Simulation summary

formula	space group	case	functional	mean outward displacement of first-shell atoms from the defect site [Å]	maximum host-atom displacement [Å]
magnesium zinc oxide Mg2Zn5O7	R3m	neutral Zn-on-Mg antisite defect (site 1 of 2), supercell of 42 atoms	r²SCAN	0.013	0.028